{"formula": "a-Si0.72Sr0.28O1.405N0.21", "xc": "r2SCAN+rVV10", "remark": "a learned potential made the glass", "density [g cm⁻³]": 3.054, "Young's modulus of elasticity [GPa]": 68.9, "average cation coordination": 4.72, "average distance between bonded atoms [Å]": 2.015, "ΔE_form [eV atom⁻¹]": -2.82}
{"formula": "a-(SiO2)0.675(B2O3)0.238(Al2O3)0.086", "xc": "DFT-r2SCAN", "remark": "a learned potential made the glass", "static dielectric constant": 4.22}
{"formula": "a-Ga8Ge14Te78 (at.%)", "xc": "r2SCAN+rVV10", "remark": "a learned potential made the glass", "density [g cm⁻³]": 5.455, "Young's modulus of elasticity [GPa]": 20.1, "mean coordination number (MCN)": 2.62, "average distance between bonded atoms [Å]": 2.711, "ΔE_form [eV atom⁻¹]": 0.00742}
{"formula": "amorphous Fe41Co34B25 alloy (at.%)", "xc": "DFT-r2SCAN", "remark": "a learned potential made the glass", "density [g cm⁻³]": 7.656, "mean coordination number (MCN)": 12.1, "average distance between bonded atoms [Å]": 2.416, "ΔE_form [eV atom⁻¹]": -0.0116}
{"formula": "amorphous Al53Y47 oxide", "xc": "r2SCAN with HSE06's shift", "remark": "a learned potential made the glass", "calculated band gap energy by the Tauc method [eV]": 5.66, "n (λ = 633 nm)": 1.834}
{"formula": "a-Si57C25O9H9 (at.%, 2.462 g/cm3)", "xc": "DFT-r2SCAN", "remark": "a learned potential made the glass", "static dielectric constant": 13.5}
{"formula": "a-(SnO2)0.44(SiO2)0.29(ZnO)0.27", "xc": "r2SCAN+rVV10", "remark": "a learned potential made the glass", "density [g cm⁻³]": 5.095, "Young's modulus of elasticity [GPa]": 101, "average cation coordination": 4.91, "average distance between bonded atoms [Å]": 1.940, "ΔE_form [eV atom⁻¹]": -2.07}
{"formula": "a-Sn14Ge29Se57 (at.%)", "xc": "r2SCAN with HSE06's shift", "remark": "a learned potential made the glass", "n (λ = 1550 nm)": 3.060}
{"formula": "amorphous Fe69Si17B14 alloy (at.%)", "xc": "DFT-r2SCAN", "remark": "a learned potential made the glass", "density [g cm⁻³]": 6.829, "mean coordination number (MCN)": 12.0, "average distance between bonded atoms [Å]": 2.492, "ΔE_form [eV atom⁻¹]": -0.0643}
{"formula": "a-(HfO2)0.521(TiO2)0.245(ZrO2)0.17(Sc2O3)0.064", "xc": "DFT-r2SCAN", "remark": "a learned potential made the glass", "static dielectric constant": 21.4}
{"formula": "a-(HfO2)0.616(Nb2O5)0.163(SiO2)0.221", "xc": "r2SCAN+rVV10", "remark": "a learned potential made the glass", "density [g cm⁻³]": 6.443, "Young's modulus of elasticity [GPa]": 98.4, "average cation coordination": 5.61, "average distance between bonded atoms [Å]": 1.993, "ΔE_form [eV atom⁻¹]": -3.29}
{"formula": "a-(Al2O3)0.351(SiO2)0.541(SrO)0.108", "xc": "a learned potential", "density [g cm⁻³]": 2.731, "total atom concentration [atoms/nm³]": 74.35, "mean coordination of the cations": 4.384}
{"formula": "amorphous Si59Sr24La17 oxynitride with 34% N", "xc": "r2SCAN with HSE06's shift", "remark": "a learned potential made the glass", "n (λ = 633 nm)": 1.838}
{"formula": "a-(ZnO)0.71(SnO2)0.29", "xc": "r2SCAN+rVV10", "remark": "a learned potential made the glass", "density [g cm⁻³]": 6.099, "Young's modulus of elasticity [GPa]": 109, "average cation coordination": 4.75, "average distance between bonded atoms [Å]": 2.021, "ΔE_form [eV atom⁻¹]": -1.64}
{"formula": "a-(SiO2)0.969(La2O3)0.031", "xc": "DFT-r2SCAN", "remark": "a learned potential made the glass", "energy of formation per atom [eV atom⁻¹]": -2.97}
{"formula": "a-(HfO2)0.495(ZrO2)0.407(Sc2O3)0.099", "xc": "r2SCAN+rVV10", "remark": "a learned potential made the glass", "density [g cm⁻³]": 7.284, "Young's modulus of elasticity [GPa]": 150, "average cation coordination": 6.52, "average distance between bonded atoms [Å]": 2.122, "ΔE_form [eV atom⁻¹]": -3.72}
{"formula": "a-Ge48Te13Se39 (at.%)", "xc": "DFT-r2SCAN", "remark": "a learned potential made the glass", "static dielectric constant": 21.1}
{"formula": "a-(ZrO2)0.571(TiO2)0.37(La2O3)0.058", "xc": "r2SCAN+rVV10", "remark": "a learned potential made the glass", "density [g cm⁻³]": 5.092, "Young's modulus of elasticity [GPa]": 112, "average cation coordination": 6.31, "average distance between bonded atoms [Å]": 2.125, "ΔE_form [eV atom⁻¹]": -3.56}
{"formula": "amorphous As33Se53S14", "xc": "DFT-r2SCAN", "remark": "a learned potential made the glass", "static dielectric constant": 10.2}
{"formula": "a-Si0.39Sr0.39Ta0.22O0.914N0.537", "xc": "DFT-HSE06", "remark": "a learned potential made the glass", "calculated band gap (tail states included) [eV]": 3.78}
{"formula": "amorphous Zr48Ta29Al18Si5 oxide", "xc": "r2SCAN+rVV10", "remark": "a learned potential made the glass", "density [g cm⁻³]": 5.798, "Young's modulus of elasticity [GPa]": 114, "average cation coordination": 5.79, "average distance between bonded atoms [Å]": 2.029, "ΔE_form [eV atom⁻¹]": -3.33}
{"formula": "a-(HfO2)0.758(BaO)0.189(Al2O3)0.053", "xc": "r2SCAN+rVV10", "remark": "a learned potential made the glass", "density [g cm⁻³]": 7.869, "Young's modulus of elasticity [GPa]": 106, "average cation coordination": 6.22, "average distance between bonded atoms [Å]": 2.236, "ΔE_form [eV atom⁻¹]": -3.62}
{"formula": "a-(ZrO2)0.88(TiO2)0.12", "xc": "r2SCAN+rVV10", "remark": "a learned potential made the glass", "density [g cm⁻³]": 5.298, "Young's modulus of elasticity [GPa]": 141, "average cation coordination": 6.43, "average distance between bonded atoms [Å]": 2.114, "ΔE_form [eV atom⁻¹]": -3.62}
{"formula": "a-(Al2O3)0.402(B2O3)0.173(BaO)0.252(SiO2)0.173", "xc": "r2SCAN with HSE06's shift", "remark": "a learned potential made the glass", "calculated band gap energy by the Tauc method [eV]": 6.14, "n (λ = 633 nm)": 1.603}
{"formula": "amorphous Ti62Hf21Si17 oxide", "xc": "DFT-r2SCAN", "remark": "a learned potential made the glass", "static dielectric constant": 19.6}
{"formula": "a-(Ta2O5)0.353(La2O3)0.328(TiO2)0.319", "xc": "r2SCAN+rVV10", "remark": "a learned potential made the glass", "density [g cm⁻³]": 6.682, "Young's modulus of elasticity [GPa]": 79.2, "average cation coordination": 6.38, "average distance between bonded atoms [Å]": 2.213, "ΔE_form [eV atom⁻¹]": -3.41}
{"formula": "a-(ZrO2)0.599(La2O3)0.13(HfO2)0.136(TiO2)0.136", "xc": "r2SCAN+rVV10", "remark": "a learned potential made the glass", "density [g cm⁻³]": 5.952, "Young's modulus of elasticity [GPa]": 116, "average cation coordination": 6.50, "average distance between bonded atoms [Å]": 2.212, "ΔE_form [eV atom⁻¹]": -3.68}
{"formula": "a-Hf0.82Al0.18O1.535N0.25", "xc": "r2SCAN with HSE06's shift", "remark": "a learned potential made the glass", "calculated band gap energy by the Tauc method [eV]": 4.18, "n (λ = 633 nm)": 2.130}
{"formula": "a-(In2O3)0.31(ZnO)0.538(Ga2O3)0.069(GeO2)0.083", "xc": "DFT-r2SCAN", "remark": "a learned potential made the glass", "static dielectric constant": 14.6}
{"formula": "a-Ge18Si13As27Se4.6S37.4 (at.%)", "xc": "DFT-HSE06", "remark": "a learned potential made the glass", "calculated band gap excluding tail states [eV]": 2.35}
{"formula": "a-(HfO2)0.692(TiO2)0.209(Al2O3)0.099", "xc": "DFT-r2SCAN", "remark": "a learned potential made the glass", "static dielectric constant": 20.5}
{"formula": "amorphous Si71Y29 oxide", "xc": "DFT-HSE06", "remark": "a learned potential made the glass", "calculated band gap (tail states included) [eV]": 5.81}